Calculated properties

A Zn atom (neighbours O at 1.90, 1.92 and 1.94 Å; nearest metal Zn at 2.77 Å; 2.52 Å from the defect) at an O vacancy (charge +2; the missing O was bonded to 2 In and 1 Zn; nearest metals In at 2.2 Å, In at 2.3 Å, Zn at 2.5 Å, Zn at 2.9 Å and Ga at 3.5 Å) in amorphous In-Ga-Zn-O (In:Ga:Zn = 2:1:2) was studied in r²SCAN (remark: not checked against measurements; a learned potential made the glass; without the cell's charged background, about 0.2 eV higher per unit of positive charge; with the core hole its sign may differ), where its initial-state Zn 1s binding-energy shift (relative to its element's mean in the defect-free film) equals 1.18 eV and its initial-state Zn 1s binding-energy shift (relative to the same atom without the defect) equals 1.35 eV.
Within r²SCAN, the Li_i-Zn_Ga complex in gallium nitride (GaN) (charge 0, atom: Li with 5 N at 1.93 to 2.50 Å, 1 Zn at 2.24 Å and 5 Ga at 2.32 to 2.50 Å, part of the defect) is found to have a Bader charge of Li (ground state) of 0.81 e.
The H_i-Ag_Zn complex in zinc oxide (ZnO) (charge +1, spin 1/2, about Cs symmetry, nucleus: O with 3 Zn at 2.01 Å and 1 Ag at 2.17 Å, 2.17 Å from the atom with the most spin) was studied in HSE (remark: sensitive to the k-mesh), where its net p spin on the atom (in its PAW sphere) equals 0.210 electrons.
The etch step (*Ge)(*GeH)GeF2 + HF(g) + H2O(g) → (*GeH)GeF3 + *GeH + H2O(g) (HF breaking the Ge-Ge back bond, with H2O as the proton's relay; once the site has reacted with 1 HF) on (110) surface of germanium with every outermost atom terminated by a single hydrogen atom (simulation cell of 1.36 nm²) was studied in HSE06-D3(BJ)//r2SCAN+rVV10 (remark: its k-points omit Γ, so the gap may be too wide), where its theoretical gap of the thin slab with its surface states (before the step) equals 2.41 eV, its highest occupied level of the slab (before the step, relative to vacuum) equals -5.42 eV and its lowest unoccupied level of the slab (before the step, relative to vacuum) equals -3.01 eV.
The reaction O-H* + O-Hf(NEtMe)3* → (O)2Hf(NEtMe)2* + HNEtMe (later ligand exchange; following O-H* + Hf(NEtMe)4 → O-Hf(NEtMe)3* + HNEtMe; the grafted Hf is bonded to two O of the surface) on hydroxylated m-HfO2(-111) with 2.3 terminal and 2.3 bridging OH groups per nm² (A = 1.31 nm² per surface cell) was studied in rev-vdW-DF2//r2SCAN+rVV10 (remark: r2SCAN+rVV10 missed its lab check on barriers; a higher saddle may lie on the way; the path ends above the lowest product, and the step's own rise may be far lower), where its overall barrier (largest rise from any state to a later one, desorption included) equals 1.32 eV.
An O atom (neighbours Zn at 1.97 Å (which has 4 O), In at 2.11 Å (5 O), In at 2.18 Å (6 O), In at 2.61 Å (4 O); 2.88 Å from the defect) at an O vacancy with one H 2.0 Å away (charge -1; as H on metal; the missing O was bonded to 1 In and 3 Zn; the metals nearest to the vacant site are In at 1.6 Å, Zn at 1.9 Å, Zn at 2.1 Å, Zn at 2.6 Å and Zn at 3.3 Å) in amorphous InZnO_x (In/Zn = 1/1) was studied in HSE06 on r2SCAN geometries (remark: such values missed their lab check; a learned potential made the glass; it may ionize in a larger cell; metals trap two of the electrons, and in HSE06 such forms are almost never as stable as charge +1), where its quadrupole coupling C_Q of ¹⁷O equals -2.51 MHz and its field-gradient asymmetry η equals 0.84.
Within PBEsol at r2SCAN's lattice, the Zn_Cu-N_O complex in cuprite (cuprous oxide) (charge 0, C3v symmetry, local vibrational mode: the highest of 2, mainly a stretch of Zn-N) (remark: its lab check passed, but had no case like this) is found to have a harmonic wavenumber of 684 cm-1.
Within DD-RSH-CAM, the point defect F_P in zinc-blende boron phosphide (F-43m, No. 216) (remark: a charge may not be stable) is found to have a transition level above valence band (+2/+1) of 0.08 eV and a transition level below conduction band (+2/+1) of 1.87 eV.
a bilayer of PtSSe (Se-Pt-S from the bottom) on PtSSe (S-Pt-Se from the bottom) in AbC AbC stacking (stacking order: bottom → top, anions: uppercase) was studied in rev-vdW-DF2 with spin-orbit coupling (remark: not checked against measurements), where its valence band maximum relative to the vacuum above (at 0.24 of the way from Γ to K) equals -6.061 eV, its share of the valence band maximum on layer 1 from the bottom equals 50 %, its share of the valence band maximum on layer 2 from the bottom equals 50 %, its conduction band minimum relative to the vacuum above (at 0.52 of the way from Γ to M) equals -5.269 eV, its share of the conduction band minimum on layer 1 from the bottom equals 50 % and its share of the conduction band minimum on layer 2 from the bottom equals 50 %.
Within LC-ωPBE, a Si₂Ge-back-bonded Ge dangling bond near the interface of SiO2 with strain-free Si0.75Ge0.25(001) (1.4 Å into the Si0.75Ge0.25 from interface 1, total charge 0, reaction: Ge• + HF → Ge-F + H) (remark: one path at one site in one model; the released atom ends up bonded, not free; not checked against measurements) is found to have a forward barrier of 1.95 eV, a reverse barrier of 1.36 eV and a reaction energy (final less initial state) of 0.59 eV.
The point defect Ru_Al in α-alumina (R-3c, No. 167) (charge -2, spin 1/2, about C1 symmetry, nucleus: O with 3 Al at 1.75 to 1.86 Å and 1 Ru at 2.23 Å, 2.23 Å from the atom with the most spin) was studied in HSE (remark: this charge is never the stable one), where its net p spin on the atom (in its PAW sphere) equals 0.040 electrons.
Within HSE06 on r2SCAN geometries, an O atom (bonded to 2 In, 1 Ga and 1 Zn; 3.35 Å from the defect) at interstitial H (charge +1; as a hydroxyl; nearest metals Ga at 2.7 Å, Ga at 2.7 Å, In at 2.8 Å, In at 2.8 Å and In at 3.0 Å) in amorphous In-Ga-Zn-O (In:Ga:Zn = 4:1:1) (remark: such values missed their lab check; a learned potential made the glass) is found to have a quadrupole coupling C_Q of ¹⁷O of 2.02 MHz.
The ligand transfer F* + HCOOH → HCOO* + HF, which hands HCOO to a top Al atom (originally bonded to 4 F and 2 O) on amorphous AlOF (1.39 nm² cell) was studied in transition-state theory on rev-vdW-DF2//r2SCAN+rVV10 (remark: r2SCAN+rVV10 missed its lab check on barriers; a higher saddle may lie on the way; one site of one small amorphous model; other bonds change too; the barrier may be largely the molecule's release from another site; the products lie above the transition state; the starting site has a lower form), where its log10 of the rate constant of crossing the barrier in s⁻¹ (from the adsorbed state, 150 °C) equals -14.0, its log10 of the rate constant of crossing the barrier in s⁻¹ (from the adsorbed state, 250 °C) equals -8.9 and its log10 of the rate constant of crossing the barrier in s⁻¹ (from the adsorbed state, 350 °C) equals -5.4.
Within PBE0-D3(BJ)/SMD//B3LYP-D4 with 12 explicit outer waters, the formation of [Rh(NO3)(H2O)5]²⁺ from [Rh(H2O)6]³⁺ and NO3⁻ in aqueous solution with release of H2O (ligand, in any protonation state: nitrate) (remark: the same calculation in ωB97M-V/SMD missed its lab check; the method's mean absolute error on like measurements is 3.3 log units) is found to have a log10 of the binding constant at 25 °C of 1.9.
Within r²SCAN, the V_Ga-B_Ga complex in gallium arsenide (GaAs) (charge -1, Cs symmetry, atom: the defect's B, with 4 As as neighbours) is found to have an on-site force constant (stiffest axis, with all other atoms held) of 9.49 eV/Å², an on-site force constant (middle axis, with all other atoms held) of 8.57 eV/Å² and an on-site force constant (softest axis, with all other atoms held) of 8.40 eV/Å².
a parallel GaS bilayer along the AbbA BccB → AbbA CaaC sliding path (ε_xx = ε_yy = -4%, atomic planes listed from the bottom, A/B/C for anions and a/b/c for cations) was studied in optB86b-vdW (remark: the same calculation in r2SCAN+rVV10 missed its lab check), where its width of a shear domain wall (Frenkel-Kontorova model) equals 4.84 nm.